Computed values

Compound, Symmetry, Case, observed, Functional, ΔE_f [eV/atom]
tetragonal NaMnF₄, I4₁md, -, -, DFT-r2SCAN, -2.94
cubic NiAcO₃, Pm3̄m, -, -, DFT-r2SCAN, -2.48
tetragonal Mn₂Co₄GeSi, P4/mmm, -, -, DFT-PBE, -0.33
orthorhombic NaNb₂O₄, Pnnm, -, -, r²SCAN+rVV10, -2.59
triclinic Sr₂C₃ON₄(CO₃), P1, -, -, DFT-r2SCAN, -1.30
NaBa2VO5, I4cm, -, -, DFT-r2SCAN, -2.72
Co2TeO6, P2, -, -, r²SCAN+U, -1.14
orthorhombic EuMg(CO₃)₂, Pmc2₁, -, -, DFT-r2SCAN, -2.21
Y5Pd2Bi, I4/mcm, -, -, r²SCAN+rVV10, -0.76
LaFeSi, P4/nmm, -, -, r²SCAN+rVV10, -0.48
hexagonal Nb₃CN₂, P6₃/mcm, -, -, DFT-r2SCAN, -1.07
tetragonal ZrNi₂Si₃, I4/mmm, -, -, DFT-r2SCAN, -0.71
monoclinic WReIrB₆, Cm, -, -, DFT-r2SCAN, -0.28
orthorhombic CsSrCl₃, Pnma, -, -, DFT-r2SCAN, -2.63
GaMo4Te4Se4, F-43m, -, -, DFT-PBE, -0.46
hexagonal KCuTe, P6₃/mmc, -, -, r²SCAN+rVV10, -0.69
orthorhombic TlCuAu₂S₂, Cmce, -, -, DFT-HSE06, -0.26
tetragonal ReNi₂Ir, I4̄m2, -, -, DFT-PBE, -0.09
monoclinic Fe₄NbO₈, Cc, -, -, r²SCAN+U, -2.00
tetragonal Fe₆ZnInH₂, P4/mmm, -, -, DFT-r2SCAN, 0.03
monoclinic Cs₄CrSiP₄, P2/m, -, -, r²SCAN+rVV10, -0.52
orthorhombic CeCrB₄, Cmmm, -, -, DFT-r2SCAN, -0.59
rhombohedral Li₅TmOs₂Al₂, R3̄m, -, -, DFT-PBE, -0.11
tetragonal MgRuRhSb, P4/nmm, -, -, DFT-r2SCAN, -0.43
tetragonal LaOs₂P₂, P4/nmm, -, -, DFT-r2SCAN, -0.80
monoclinic NiVO₃, Cc, -, -, r²SCAN+U, -1.94
tetragonal LiRhPdAs, P4/nmm, -, -, DFT-r2SCAN, -0.54
trigonal La₈Sb₃I₈, P3̄m1, -, -, DFT-r2SCAN, -1.53
hexagonal Y₂BeSi₃, P6/mmm, -, -, DFT-r2SCAN, -0.71
orthorhombic Ra₂YInO₅, Ima2, -, -, DFT-r2SCAN, -2.78
monoclinic ZrCl₂, P2/m, -, ZrCl2 (phase not stated): formation enthalpy -502 kJ/mol (298.15 K), r²SCAN+D4, -1.91
tetragonal K₂PbP₄O₁₂, I4/mcm, spin-unpolarized, -, DFT-r2SCAN, -2.31